DFT results

HSE06 ΔSCF gives a Si atom (bonded to 3 N at 1.73 to 1.78 Å and 1 Si at 2.44 Å; 1.4 Å from the defect's centre; 4.8 Å into the amorphous Si3N4 from the interface at the N face (000-1) of Al0.25Ga0.75N) at an N vacancy (charge +1; 5.3 Å into the amorphous Si3N4 from the interface at the N face (000-1) of Al0.25Ga0.75N) in a stack of Si3N4 on the polar faces of Al0.25Ga0.75N (remark: atoms' shifts narrowly missed their lab check; one small model of the interface; includes a wider rearrangement of the stack; the frozen core made Si's shifts 12% too large in test molecules) a Si 2p XPS peak shift toward higher binding energy from the average position inside the amorphous Si3N4 before the defect is introduced of -0.61 eV.
HSE06 gives Al on Si's site next to Al on Si's site in 4H-SiC (P63mc) (4H polytype, charge 0, spin 1, on the quasi-cubic site of Si and the quasi-cubic site of Si, about Cs symmetry) (remark: such values missed their lab check; the ground state is unsure; probably depends on the cell's size; not corrected for spin contamination; values under 150 MHz may be the supercell's) a ZFS parameter D (spin-spin only) of 1472 MHz and a magnitude of the spin-spin contribution to the fine-structure parameter E of 127 MHz.
ωB97X-D3(BJ) predicts that the gas-phase protolysis Sc(Me-amd)3 + H2O2 → Sc(Me-amd)2(OOH) + HMe-amd (HMe-amd: N,N'-dimethylacetamidine, Me-amd: N,N'-dimethylacetamidinate) has a r(Sc–O) for the bond formed in the first product of 2.00 Å, a MBO(Sc–O) for the new bond in the first product of 1.14, a Hirshfeld charge of Sc in the first product of 0.53 e, a r(H–N) for the bond formed in the second product of 1.00 Å and a Mayer bond order of the new H-N bond in the second product of 0.97.
r2SCAN predicts that interstitial H in Cu2O (Pn-3m) (charge 0, D2d symmetry, local vibrational mode: the highest of 2 found about its light atoms) has a H→D isotope shift of the defect's harmonic vibrational frequency of -307.9 cm^-1 and a H/D wavenumber ratio in the harmonic approximation on deuteration of the defect of 1.379.